Calculated properties

Compound, Symmetry, System, Functional, "Band gap of the bands used, in HSE06 with spin-orbit coupling [eV]"
monoclinic Li₃ScTi₄Co₂Ni₃Ge₅, "C2, no. 5", "temperature: 600, bands: hse06, carriers: holes, doping: 21", r2SCAN's bands fitted to HSE06's (with spin-orbit coupling), 1.14
trigonal CsCu₃O₂, "P3̄m1, no. 164", "temperature: 900, bands: hse06, carriers: electrons, doping: 19", r2SCAN's bands fitted to HSE06's (with spin-orbit coupling), 2.84